Calculated properties

## ScNbS4 (No. 10), two-dimensional crystal, 1L
PBE+D3(BJ) results
average distance from each atom to its closest neighbor: 2.463 Å
thickness d from the bottommost to the topmost atom: 2.916 Å
length of lattice vector a: 3.497 Å
length of lattice vector b: 6.142 Å

## (1 0 0)-oriented KNa2AsO4 surface (No. 121), 11.5 Å slab
SevenNet-l3i5 (machine-learned potential) results
surface energy σ: 0.5 J m⁻²

## (0001)-oriented corundum-type Rh2O3 surface, 9.4 Å slab
WC results
valence band maximum below the vacuum level: 4.9 eV

## (1 1 1)-oriented NiCu2 surface (No. 225), 19.0 Å slab
vdW-DF-cx results
calculated E_g: 0.0 eV